compound	case	theory	remark	charge transition level above the a-InGa3Zn2O8 VBM for 0 → -1, at the fixed geometry of the initial charge state [eV]	lattice relaxation energy following the vertical 0 → -1 transition [eV]	mass-weighted displacement ΔQ between charge states 0 and -1 [amu^½ Å]
In_Hf defect near the interface between amorphous HfO2 and the amorphous InGa3Zn2O8 beneath it	0.4 Å into the amorphous HfO2 from interface 1, at a site bonded to 6 O	HSE	one site in one model; a metastable level; this method missed its lab check	2.70	1.38	3.9